Calculated properties

According to DFT-LDA, Cu2InGaO4 (P-3m1, No. 164) has a formation energy of -1.47 eV per atom.

At the PET-OMat-S (machine-learned potential) level, Al2NP (R3m) shows a formation energy of -0.70 eV per atom.

At the PET-OMat-S (machine-learned potential) level, Mn2GaAl2Ge (P4mm) shows a formation energy of -0.21 eV per atom.

According to DFT (PBE), SnGe3Te4 (C2/m, No. 12) (remark: doubtful: it includes the strain energy of another functional's geometry) has a formation energy of -0.11 eV per atom.

According to RPBE, Cd3GaN (Pm-3m, No. 221) has a formation energy of 0.44 eV per atom.

At the revTPSS level, Cd3ZnS3Se (R3m, No. 160) (remark: doubtful: it includes the strain energy of another functional's geometry) shows a formation energy of -0.58 eV per atom.

At the DFT (PBEsol) level, CsBiMo2O8 (P-3m1, No. 164) shows a formation energy of -1.98 eV per atom.

At the PET-OMat-S (machine-learned potential) level, V2NiGaN (P4/mmm, No. 123) shows a formation energy of -0.52 eV per atom.